Computed values

Calculations on AuMgLaP2 [P3m1] (absolute temperature 300 K) with r2SCAN yield a 50% quantile of the κ_L-weighted phonon frequency distribution for a 100 nm grain size of 93 cm^-1 and a 90% quantile of the κ_L-weighted phonon frequency distribution for a 100 nm grain size of 186 cm^-1.
With r2SCAN, we obtain for Bi2Pd4Zr3Sb2 [I-42m] (absolute temperature 600 K) a 50% quantile of the κ_L-weighted phonon frequency distribution for a 100 nm grain size of 45 cm^-1 and a 90% quantile of the κ_L-weighted phonon frequency distribution for a 100 nm grain size of 95 cm^-1.
Calculations on SnCdCu2Te2Se2 [Fmm2] (absolute temperature 300 K) with r²SCAN+rVV10 yield a 50% quantile of the κ_L-weighted phonon frequency distribution for a 100 nm grain size of 35 cm^-1 and a 90% quantile of the κ_L-weighted phonon frequency distribution for a 100 nm grain size of 83 cm^-1.
With r2SCAN, we obtain for Ni3Zr3Sb4 [I-43d] (absolute temperature 600 K) a 50% quantile of the κ_L-weighted phonon frequency distribution for a 100 nm grain size of 63 cm^-1 and a 90% quantile of the κ_L-weighted phonon frequency distribution for a 100 nm grain size of 136 cm^-1.
Calculations on B2S2O9 [C2] (absolute temperature 600 K) with r²SCAN+rVV10 yield a 50% quantile of the κ_L-weighted phonon frequency distribution for a 100 nm grain size of 138 cm^-1 and a 90% quantile of the κ_L-weighted phonon frequency distribution for a 100 nm grain size of 536 cm^-1.
With r²SCAN+rVV10, we obtain for CsFe2S3 [Cmcm] (at 600 K) a 50% quantile of the κ_L-weighted phonon frequency distribution for a 100 nm grain size of 57 cm^-1 and a 90% quantile of the κ_L-weighted phonon frequency distribution for a 100 nm grain size of 179 cm^-1.
Calculations on IrNd2NaO6 [P2_1/c] (absolute temperature 600 K) with r2SCAN yield a 50% quantile of the κ_L-weighted phonon frequency distribution for a 100 nm grain size of 57 cm^-1 and a 90% quantile of the κ_L-weighted phonon frequency distribution for a 100 nm grain size of 312 cm^-1.
Calculations on SnZrMn2O6 [R3] (absolute temperature 600 K) with r²SCAN+U yield a 50% quantile of the κ_L-weighted phonon frequency distribution for a 100 nm grain size of 80 cm^-1 and a 90% quantile of the κ_L-weighted phonon frequency distribution for a 100 nm grain size of 238 cm^-1.
With r2SCAN, we obtain for O3-CrKS2 (absolute temperature 300 K) a 50% quantile of the κ_L-weighted phonon frequency distribution for a 100 nm grain size of 107 cm^-1 and a 90% quantile of the κ_L-weighted phonon frequency distribution for a 100 nm grain size of 224 cm^-1.
With r²SCAN+rVV10, we obtain for SnAlAgTe4 [I-4] (absolute temperature 600 K) a 50% quantile of the κ_L-weighted phonon frequency distribution for a 100 nm grain size of 28 cm^-1 and a 90% quantile of the κ_L-weighted phonon frequency distribution for a 100 nm grain size of 52 cm^-1.
With r²SCAN+U, we obtain for VO2 [Pbca] (absolute temperature 300 K) (remark: These force constants put the top of the spectrum at 813 cm⁻¹, where frozen waves give 856, so the fit is doubtful) a 50% quantile of the κ_L-weighted phonon frequency distribution for a 100 nm grain size of 129 cm^-1 and a 90% quantile of the κ_L-weighted phonon frequency distribution for a 100 nm grain size of 293 cm^-1.
Calculations on Na4P3 [Cmcm] (absolute temperature 300 K) with r2SCAN yield a 50% quantile of the κ_L-weighted phonon frequency distribution for a 100 nm grain size of 75 cm^-1 and a 90% quantile of the κ_L-weighted phonon frequency distribution for a 100 nm grain size of 163 cm^-1.
Calculations on Ca2GaRhO5 [Cmc21] (at 600 K) with r2SCAN yield a 50% quantile of the κ_L-weighted phonon frequency distribution for a 100 nm grain size of 106 cm^-1 and a 90% quantile of the κ_L-weighted phonon frequency distribution for a 100 nm grain size of 275 cm^-1.
With r²SCAN+rVV10, we obtain for Ga2TeSeS [Cc] (at 600 K) a 50% quantile of the κ_L-weighted phonon frequency distribution for a 100 nm grain size of 33 cm^-1 and a 90% quantile of the κ_L-weighted phonon frequency distribution for a 100 nm grain size of 97 cm^-1.
Calculations on Nd2HgO4 [C2/m] (at 600 K) with r2SCAN yield a 50% quantile of the κ_L-weighted phonon frequency distribution for a 100 nm grain size of 52 cm^-1 and a 90% quantile of the κ_L-weighted phonon frequency distribution for a 100 nm grain size of 154 cm^-1.
Calculations on PtP2 [Pnnm] (absolute temperature 600 K) with r2SCAN yield a 50% quantile of the κ_L-weighted phonon frequency distribution for a 100 nm grain size of 114 cm^-1 and a 90% quantile of the κ_L-weighted phonon frequency distribution for a 100 nm grain size of 267 cm^-1.
Calculations on CaY2Te4 [P2/m] (at 300 K) with r²SCAN+rVV10 yield a 50% quantile of the κ_L-weighted phonon frequency distribution for a 100 nm grain size of 57 cm^-1 and a 90% quantile of the κ_L-weighted phonon frequency distribution for a 100 nm grain size of 127 cm^-1.
Calculations on Ga2MnSeS3 [P1] (absolute temperature 600 K) with r2SCAN yield a 50% quantile of the κ_L-weighted phonon frequency distribution for a 100 nm grain size of 51 cm^-1 and a 90% quantile of the κ_L-weighted phonon frequency distribution for a 100 nm grain size of 90 cm^-1.
With r2SCAN, we obtain for BaGeSi3O9 [P-6c2] (absolute temperature 300 K) a 50% quantile of the κ_L-weighted phonon frequency distribution for a 100 nm grain size of 116 cm^-1 and a 90% quantile of the κ_L-weighted phonon frequency distribution for a 100 nm grain size of 330 cm^-1.
Calculations on Y2O3 [R-3c] (absolute temperature 600 K) with r2SCAN yield a 50% quantile of the κ_L-weighted phonon frequency distribution for a 100 nm grain size of 86 cm^-1 and a 90% quantile of the κ_L-weighted phonon frequency distribution for a 100 nm grain size of 214 cm^-1.
With r2SCAN, we obtain for Rh5InS8 [F-43m] (absolute temperature 600 K) a 50% quantile of the κ_L-weighted phonon frequency distribution for a 100 nm grain size of 64 cm^-1 and a 90% quantile of the κ_L-weighted phonon frequency distribution for a 100 nm grain size of 170 cm^-1.
Calculations on Gd4B4O11F2 [C2/c] (absolute temperature 600 K) with r2SCAN yield a 50% quantile of the κ_L-weighted phonon frequency distribution for a 100 nm grain size of 63 cm^-1 and a 90% quantile of the κ_L-weighted phonon frequency distribution for a 100 nm grain size of 569 cm^-1.
Calculations on CrCoLa2O6 [P2_1/c] (absolute temperature 300 K) with r²SCAN+U yield a 50% quantile of the κ_L-weighted phonon frequency distribution for a 100 nm grain size of 79 cm^-1 and a 90% quantile of the κ_L-weighted phonon frequency distribution for a 100 nm grain size of 305 cm^-1.
With r²SCAN+rVV10, we obtain for BiMg2BaSb [P3m1] (absolute temperature 600 K) a 50% quantile of the κ_L-weighted phonon frequency distribution for a 100 nm grain size of 49 cm^-1 and a 90% quantile of the κ_L-weighted phonon frequency distribution for a 100 nm grain size of 83 cm^-1.